| Compound | Symmetry | Method | Result |
|---|---|---|---|
| MgInO2 | P3 | r2SCAN | volume 12 Å³/atom |
| CO2 | P42/mnm | diffusion Monte Carlo on cohesion (with LDA's fixed nodes) | cohesive energy by diffusion Monte Carlo 5.74 eV per atom |